{"formula": "bare copper(111)", "case": "reaction EtI → C2H4I* + H* (by C-H scission; EtI = iodoethane), 0.88 nm² supercell", "xc": "r2SCAN+rVV10", "Bader charge of the reacting Cu atom at the transition state [e]": 0.17, "Bader charge of the reacting C atom at the transition state [e]": -0.32, "Bader charge of the reacting H atom at the transition state [e]": -0.09}